| Compound | Symmetry | System | Theory | Remark | Result | expt. |
|---|---|---|---|---|---|---|
| RbYCdN2 | P222 | +1.2% biaxial strain in the (100) plane | PET-OMAD-S (machine-learned potential) | - | V/N 24.5 Å3/atom | - |
| manganese(II) oxide (MnO) | P4$_2$/mmc | using the CuO cell parameters | PBE+U | - | net magnetization 2.05 μB/atom | - |
| ZnV2O6 | C2/m | - | PBEsol | doubtful: this method may have relaxed the cell to another structure than the given one | calculated smallest direct gap 2.317 eV | - |
| ordered InAs$_{0.5}$Sb$_{0.5}$ | P3m1 | - | PET-MAD-S 1.6 (machine-learned potential) | - | frequency of the lowest Γ-point optical mode (negative values denote imaginary frequencies) 38.02 1/cm | - |
| Li$_3$In | Fm-3m | - | PBEsol | - | V/N 17.9 Å3/atom | - |
| PdCo$_3$ | Cmmm | - | PW91 | - | net magnetization 1.36 μB/atom | - |
| PbZnSe$_2$ | P6$_3$mc | - | PBE | doubtful: it includes the strain energy of another functional's geometry | ΔE$_f$ -0.53 eV atom⁻¹ | - |
| rock-salt titanium carbide | - | - | PBEsol | - | unit-cell edge length a 4.295 angstrom; D$_{calc}$ 5.021 g/cm3; average nearest-neighbor distance 2.147 angstrom | a = 4.319 Å (NaCl type), density 4.93 g/cm³ (cubic, 293 K) |